1. orthorhombic ZnTa<sub>2</sub>O<sub>6</sub>, (001)-oriented surface, 2 O termination above O, from the bulk band edges: hybrid DFT (HSE06) E<sub>vac</sub> − E<sub>CBM</sub> 4.0 eV
2. YZn3 [Pnma], (100) surface, ending in half a plane of Zn over YZn: DFT (r2SCAN) work function Φ 3.5 eV
3. ZrSnS<sub>3</sub> [Pnma], tin antisite on the zirconium site (Sn<sub>Zr</sub>): hybrid DFT (HSE06) (0/-1) charge transition level above the VBM 1.34 eV, (0/-1) charge transition level below the CBM 0.19 eV, (-1/-2) charge transition level above the VBM 1.36 eV, (-1/-2) charge transition level below the CBM 0.17 eV
4. La<sub>3</sub>CuSiS<sub>7</sub> [P6<sub>3</sub>], (11-20)-oriented surface, a half-occupied layer of Cu<sub>2</sub>Si<sub>2</sub>S<sub>2</sub> termination above 2 S, from the bulk band edges: DFT (r2SCAN) ionisation energy 5.5 eV
5. Sr2NbN3 [C2/c], interstitial Sr, in the growth that favours it most: r2SCAN with HSE06 band edges (remark: further charges may be stable) defect formation energy of the +2 charge state for E<sub>F</sub> at the valence band edge -1.56 eV, defect formation energy of the +1 charge state for E<sub>F</sub> at the valence band edge 0.72 eV, defect formation energy of the 0 charge state for E<sub>F</sub> at the valence band edge 3.32 eV
6. diamond-cubic Ge [Fd-3m], B on Ge's site next to S on Ge's site: hybrid DFT (HSE06) total magnetic moment in charge state +1 0 Bohr magnetons, total magnetic moment in charge state 0 1 Bohr magnetons
7. AgCuHgSiS<sub>4</sub> [I-4]: r2SCAN with HSE06 band edges (remark: only lower bounds) n-type Fermi-level limit below the conduction band edge 0.49 eV
8. Ca<sub>8</sub>In<sub>3</sub> [P-1], (010)-oriented surface, a half-occupied layer of Ca<sub>2</sub>In termination above Ca: DFT (r2SCAN) shift of the outer In atoms toward the vacuum, relative to the slab midplane -0.26 Å